Calculated properties

Within PBEsol+SOC, VPd3 (Pm-3m) (+1% biaxial strain in the (001) plane, other dimensions held) is found to have a density of states within about 0.2 eV of the Fermi level of 1.235 states/eV per atom, a largest spin moment on one atom of 1.366 μB and a largest orbital moment on one atom, in size of 0.025 μB. Within rVV10, tetragonal AgPbSeBr (P4/nmm, No. 129) is found to have a density of states within about 0.2 eV of the Fermi level of 0.219 states/eV per atom. trigonal Nb4W2Mo3 (P-3m1, No. 164) was studied in revTPSS, where its density of states within about 0.2 eV of the Fermi level equals 0.570 states/eV per atom. tetragonal ordered In0.75Ga0.25As0.75P0.25 (P4/mmm, No. 123) (-2.4% biaxial strain parallel to (001)) was studied in SCAN, where its density of states within about 0.2 eV of the Fermi level equals 0.492 states/eV per atom. Within PBEsol+SOC, tetragonal ScPt5Sb (P4/mmm, No. 123) is found to have a density of states within about 0.2 eV of the Fermi level of 0.177 states/eV per atom. Within r2SCAN, rhombohedral V2Se3 (R-3c, No. 167) (remark: not the ground state; doubtful) is found to have a density of states within about 0.2 eV of the Fermi level of 0.838 states/eV per atom. Within v2-sregTM, Ru6PtPd (Fm-3m) is found to have a density of states within about 0.2 eV of the Fermi level of 1.065 states/eV per atom. orthorhombic V2MoSn (Ama2, No. 40) (-1.5% biaxial strain parallel to (010)) was studied in PBEsol (remark: doubtful: the average over energy may be far from the value at the Fermi level itself, and can even change the other way), where its density of states within about 0.2 eV of the Fermi level equals 0.633 states/eV per atom.